Simulation summary

formula	space group	case	method	remark	result	experiment
orthorhombic Ru2Si	Pnma	point defect Mn_Si, sublattice concentration 1/8	r2SCAN	-	density of states within about 0.4 eV of the Fermi level 0.717 states/eV per atom	-
tetragonal InN3ScY	P4/nmm	(100) facet, thickness t = 9.9 Å	PBEsol	-	ionization energy 3.85 eV	-
tetragonal Al2SiTe	I-42d	-	PBEsol	-	volume 26.2 Å³ per atom	-
tetragonal BiIn9Sn2	P4/mmm	point defect Sn_In^0 (site 3 of 4), simulation box of 24 atoms	HSE06	-	density of states within about 0.4 eV of the Fermi level 0.453 states/eV per atom	-
LiYF4	I41/a	-	HSE06	-	lattice constant a 5.176 Å; lattice constant c 10.74 Å; density 3.965 g/cm³; mean distance to the nearest neighbour 1.957 Å; shortest distance between two atoms 1.900 Å	a = 5.18, c = 10.74 Å (tetragonal, single crystal), density 3.995 g/cm³ (single crystal)
rhombohedral S8TiZr3	R-3m	2D sheet, 1-layer	evGW0@r2SCAN	-	calculated smallest direct gap 2.523 eV	-
triclinic HfSe2TaTe2	P-1	point defect Te_Se^0 (next to 2 Hf and 1 Ta), 24-atom cell, chemical potentials of the pure elements	HSE06+D3(BJ)	doubtful: it includes the strain energy of another functional's geometry	formation energy 0.69 eV	-
monoclinic Al3Cd2Ir2Sn	Cm	-	PBEsol	-	formation energy -0.36 eV per atom	-
monoclinic AsNb2P	C2	point defect W_Nb (site 3 of 5), sublattice concentration 1/16	TM	doubtful	calculated gap between filled and empty levels 0.000 eV	-
tetragonal CuNiPd	I4mm	(110) facet, thickness t = 3.7 Å	vdW-DF-cx	doubtful: it includes the strain energy of another functional's geometry	surface energy 2.37 J/m²	-
AsO3Sb	-	point defect As_Sb^0 in a sheet, 30-atom cell, chemical potentials of the pure elements	MACE-MPA-0 (machine-learned potential)	-	formation energy 0.39 eV	-
tetragonal Ge3Ir4La2Nb	P-4m2	-	HSE06	-	density of states within about 0.4 eV of the Fermi level 0.458 states/eV per atom	-
trigonal NbPtS4	P-3m1	point defect Sb_S (next to 3 Nb), sublattice concentration 1/16	MACE-MPA-0 (machine-learned potential)	doubtful: it includes the strain energy of another functional's geometry	substitution energy 1.37 eV	-
tetragonal CaSr3Zn2	P4mm	-	PBEsol	-	elastic constant C33 32.29 GPa; elastic constant C44 14.82 GPa; Poisson's ratio (Hill average) 0.221; longitudinal speed of sound in a polycrystal 3.394 km/s; transverse speed of sound in a polycrystal 2.031 km/s; elastic Debye temperature 207.2 K	-
hexagonal Co3SiU2	P6_3/mmc	(10-10) facet, thickness t = 8.7 Å	PBEsol+SOC	-	surface energy 2.53 J/m²	-
cubic Au4Ca3Y	Im-3m	point defect O_i^0, simulation box of 32 atoms	optB86b-vdW	-	density of states within about 0.4 eV of the Fermi level 0.588 states/eV per atom	-
orthorhombic Ba4PdZn3	Pmm2	point defect Hg_Zn (site 3 of 3), sublattice concentration 1/12	r2SCAN	-	lattice constant a 4.743 Å; lattice constant b 4.742 Å; lattice constant c 12.41 Å; mean distance from the doped site to its 2 nearest neighbours 2.896 Å; change in volume per atom 0.658 %	-
tetragonal HfPd4Pt2Sc	P-4m2	-	PBEsol	-	density of states within about 0.4 eV of the Fermi level 0.490 states/eV per atom; energy of mixing from ScHfPt6 and ScHfPd6 in the P4/mmm structure -5.096 meV/atom	-
cubic AlMn4Zn3	Im-3m	-	RPA@PBEsol	doubtful: it includes the strain energy of another functional's geometry	formation energy -0.03 eV per atom	-
cubic CoPt3	Pm-3m	point defect Li_Pt, sublattice concentration 1/24	PBEsol	-	lattice constant a 3.819 Å; mean distance from the doped site to its 12 nearest neighbours 2.673 Å; change in volume per atom -0.851 %	-
Ba-122 (As2BaFe2)	-	point defect La_Ba, sublattice concentration 1/5	WC	-	density of states within about 0.4 eV of the Fermi level 0.841 states/eV per atom	-
B2 RuTi	Pm-3m	point defect Mo_Ti, sublattice concentration 1/16	SevenNet-l3i5 (machine-learned potential)	-	substitution energy 1.99 eV	-
tetragonal AuRh2Y2	P4/mbm	(101) facet, thickness t = 10.1 Å	HSE06	-	work function 3.19 eV	-
monoclinic Ga5InP6	P2	point defect In_Ga^0 (site 2 of 3), 24-atom cell, chemical potentials of the pure elements	HSE06	doubtful: it includes the strain energy of another functional's geometry	formation energy 0.52 eV	-
InBiS	C2/m	sheet, 5 layers	r2SCAN+D3(BJ)+SOC	-	ionization energy 4.44 eV	-
zeta′-Au5Sn	-	-	r2SCAN	-	density of states within about 0.4 eV of the Fermi level 0.252 states/eV per atom	-
tetragonal RuSi2Ti2	P4/mbm	(100) facet, thickness t = 12.3 Å	PBEsol	-	work function 4.35 eV	-
rhombohedral Sc2SeTe	R3m	-	PET-OMAD-S (machine-learned potential)	-	bulk modulus 77 GPa	-
RuIr4Co3	P4/mmm	(110) surface, 3.7 Å film	r2SCAN+SOC	-	surface energy 2.70 J/m²	-
monoclinic Pb7S6Se2Sn	P2/m	-	HSE06	-	calculated widest gap near the Fermi level 0.555 eV; calculated gap between filled and empty levels 0.555 eV	-
hexagonal HfN2Ti	P6_3/mmc	(11-20) facet, thickness t = 7.7 Å	optB88-vdW	-	density of states within about 0.2 eV of the Fermi level 0.432 states/eV per atom	-
tetragonal Se4Ti5	I4/m	point defect Gd_Ti (12-fold site), sublattice concentration 1/15	HSE06	doubtful	substitution energy 0.43 eV	-